With DFT-PBEsol, we obtain for the point defect Zr_W (next to 2 Mo, 1 Nb and 5 W) in NbW4Mo [C2/m, #12] (substituted fraction x = 1/24) a substitution energy E_sub of 0.3 eV.
With AM05, we obtain for the point defect In_Cd in Ba2CdH6 [I4/mmm, #139] (substituted fraction x = 1/5) (remark: doubtful: it includes the strain energy of another functional's geometry) a substitution energy E_sub of 0.9 eV.
With DFT (LDA), we obtain for Cs substituting for Ba in BaMgLa2O5 [Immm] (1 in 5) (remark: doubtful: it includes the strain energy of another functional's geometry) a substitution energy E_sub of 3.8 eV.
Calculations on the point defect In_Ag (next to 5 Ag and 7 Au) in Au7Ag5 [C2/m, #12] (substituted fraction x = 1/15) with hybrid DFT (HSE06) yield a substitution energy E_sub of -0.5 eV.
With hybrid DFT (HSE06), we obtain for N substituting for S (site 3 of 3) in Cd5S3Te2 [Cm] (1 in 9) (remark: doubtful: it includes the strain energy of another functional's geometry) a substitution energy E_sub of 4.3 eV.
Calculations on the point defect Be_Au (next to 10 Au and 2 Sn) in ζ′-Au5Sn (substituted fraction x = 1/20) with MACE-MPA-0 (machine-learned potential) yield a substitution energy E_sub of 0.3 eV.
Calculations on the point defect Mg_Sn in IrSn [P-3m1, #164] (substituted fraction x = 1/18) with DFT-PBEsol yield a substitution energy E_sub of 0.9 eV.
With hybrid DFT (HSE06), we obtain for Pb substituting for As in Cu3AsS4 [I-42m] (1 in 4) a substitution energy E_sub of 0.7 eV.
With MS1, we obtain for P substituting for Bi in SrPd2Bi [R-3m] (1 in 8) (remark: doubtful: it includes the strain energy of another functional's geometry) a substitution energy E_sub of 0.2 eV.
With hybrid DFT (HSE06), we obtain for the point defect Rh_Ir in Y2Ir3Zn [R-3m, #166] (substituted fraction x = 1/12) (remark: doubtful: it includes the strain energy of another functional's geometry) a substitution energy E_sub of -0.2 eV.
With DFT (LDA), we obtain for the point defect Re_Hf in 1T-hafnium(IV) sulfide (substituted fraction x = 1/9) (remark: doubtful: it includes the strain energy of another functional's geometry) a substitution energy E_sub of 4.9 eV.
With DFT (r2SCAN), we obtain for Br substituting for B in AlB2-type VB2 [P6/mmm] (1 in 16) a substitution energy E_sub of 9.9 eV.